Compound  Case  Theory  Remark  Result
bare (010) β-Ga2O3  surface Ga atom (bonded to 3 O, and to C of the adsorbate; 0.1 Å above the adsorbate-free surface's top heavy atom) beside reacted GaEt3 (split into C4H10Ga (on O) and C2H5 (on Ga)), coverage 0.73 × 10¹⁴ cm⁻²  HSE06 ΔSCF on r2SCAN+rVV10 geometries  its lab check passed, but had no case like this; the surface is metastable, as it has a lower form; other products may be lower  Ga 2p3/2 chemical shift referenced to the substrate's own Ga 2p3/2 line -0.53 eV
hydroxylated (-111) surface of monoclinic ZrO2 with 4.5 bridging OH groups per nm²  Ga atom (in C2H6Ga; bonded to 2 C, and to 2 O of the surface) of the adsorbed product of the step O-H* + GaMe3 → O-GaMe2* + CH4, coverage 0.75 × 10¹⁴ cm⁻²  HSE06 ΔSCF on r2SCAN+rVV10 geometries  not checked against measurements; the product may have lower forms  chemical shift of the Ga 2p3/2 binding energy referenced to Ga bonded to 3 C in trimethylgallium (TMG) vapor -1.84 eV
GaAs(110) (clean surface)  Ga atom (in C4H10Ga; bonded to 2 C, and to 2 As of the surface) of reacted GaEt3 (split into C4H10Ga (on As) and C2H5 (on Ga)), coverage 0.74 × 10¹⁴ cm⁻²  HSE06 ΔSCF on r2SCAN+rVV10 geometries  not checked against measurements; other products may be lower  Ga 2p3/2 chemical shift relative to Ga bonded to 3 C in gaseous triethylgallium -0.95 eV